Calculated properties

formula & space group & case & functional & remark & result \\
\hline
CaMg$_{8}$Y$_{3}$ & P3m1 & Ti-for-Y substitution (next to 3 Ca, 12 Mg and 1 Y), on 1 of 9 sublattice sites & r²SCAN+D3(BJ)-ATM & doubtful & total magnetic moment per cell 2.093 μB \\
Ba$_{3}$Zr$_{2}$PbO$_{9}$ & P$\bar{3}$m1 & - & SCAN & - & formation enthalpy -3.1 eV per atom \\